Simulation summary

The band of the W-F stretch of F bonded to W (one mode per cell) at the reacting site after the step WF6 → WF5* + F* on adsorbate-free Ru(0001) (1.0 nm² cell) was studied in r2SCAN+rVV10 (remark: not checked against measurements; the product may have lower forms), where its infrared band strength per cell for out-of-plane polarisation equals 54 km/mol.

The band of the symmetric Si-O stretch of O bonded to C and Si (mixed with the Si-C stretch of CH2 bonded to C and Si; skeletal bend at Si bonded to C, N and two O; the higher in wavenumber of 2 such; one mode per cell) at the reacting site after the step N-H* + Si(nPr)(OMe)3 → N-Si(nPr)(OMe)2* + MeOH on NH2/NH-terminated β-Si3N4(0001) (6.0 NH2 nm⁻², 6.0 NH nm⁻²) (1.5 nm² cell) was studied in GGA-PBEsol (remark: not checked against measurements; the product may have lower forms; rough, from few k-points), where its in-plane IR intensity per cell (x + y) equals 130 km/mol.

The band of the rock of CH3 bonded to N (mixed with the antisymmetric N-C stretch of CH3 bonded to N; the 3rd highest in wavenumber of 3 such; 6 modes per cell) at the reacting site after the step La-O-H* + Hf(NMe2)4 → La-O-Hf(NMe2)3* + HNMe2 (earlier: LaCp3 binds at O-H and loses Cp as CpH, then H2O replaces the grafted group's Cp with OH, releasing CpH (twice)) on OH-terminated α-cristobalite SiO2(101) with 4.9 single Si-OH groups per nm² (1.6 nm² cell) was studied in r2SCAN+rVV10 (remark: not checked against measurements; other bonds also changed, which the equation doesn't show; the product may have lower forms), where its infrared band strength per cell for out-of-plane polarisation equals 13 km/mol.

Within GGA-PBEsol, the band of the antisymmetric Ru-C stretch of CH bonded to two C and Ru (mixed with the skeletal bend at CH bonded to two C and Ru; 2 modes per cell) at the reacting site after the step RuCp2 → Ru(C5H5)* + C5H5* on adsorbate-free Ir(111) (1.0 nm² cell) (remark: not checked against measurements; the product may have lower forms) is found to have an infrared band strength per cell for out-of-plane polarisation of 0.1 km/mol.

Within GGA-PBEsol, the band of the Si-O stretch of OH bonded to Si (mixed with the bend of OH bonded to Si; one mode per cell) at the reacting site after the step O-H* + HfCl4 → O-HfCl3* + HCl on OH/H-terminated Si(100)-(2×1) (one of each per dimer, all OH on the same side of the dimer row) (1.2 nm² cell) (remark: not checked against measurements; the product may have lower forms) is found to have an infrared band strength per cell for out-of-plane polarisation of 32 km/mol.

The band of the Sn-O stretch of OH bonded to Sn (one mode per cell) at the reacting site after the step O-SnMe3* + H2O → O-SnMe2(OH)* + CH4 (earlier: SnMe4 binds at O-H and loses Me as CH4) on amorphous InGaZnO4 with 6.9 OH per nm² (1.2 nm² cell) was studied in r2SCAN+rVV10 (remark: not checked against measurements; one small patch, and a learned potential made the glass; the product may have lower forms), where its infrared band strength per cell for out-of-plane polarisation equals 0.0 km/mol.

The band of the rock of CH3 bonded to N (the 2nd highest in wavenumber of 4 such; one mode per cell) at the reacting site before the step NMe2* → NMe* + CH3* (earlier: NMe2 is adsorbed alone) on adsorbate-free Mo(110) (1.1 nm² cell) was studied in rev-vdW-DF2 (remark: not checked against measurements), where its infrared band strength per cell for out-of-plane polarisation equals 0.0 km/mol.

Within r2SCAN+rVV10, the band of the rock of CH3 bonded to N (mixed with the antisymmetric N-C stretch of CH3 bonded to N; the 4th highest in wavenumber of 4 such; one mode per cell) at the reacting site after the step SiMe3(NMe2) → SiMe3* + NMe2* on bare buckled-dimer Ge(100)-p(2×2) surface (1.3 nm² cell) (remark: not checked against measurements; the product may have lower forms) is found to have an infrared band strength per cell for out-of-plane polarisation of 0.5 km/mol.

Within r2SCAN+rVV10, the band of the symmetric Hf-O stretch of OH bonded to two Hf (mixed with the symmetric Hf-O stretch of O bonded to two Hf; 3 modes per cell) at the reacting site before the step (O)2HfCl2* + H2O → (O)2HfCl(OH)* + HCl (earlier: HfCl4 binds at O-H and loses Cl as HCl, then the grafted group loses Cl as HCl to another O-H) on hydroxylated monoclinic HfO2(-111) with terminal and bridging OH densities of 2.3 and 2.3 nm⁻² respectively (1.3 nm² cell) (remark: not checked against measurements; less sure, as it couples to atoms that were held) is found to have an infrared band strength per cell for out-of-plane polarisation of 33 km/mol.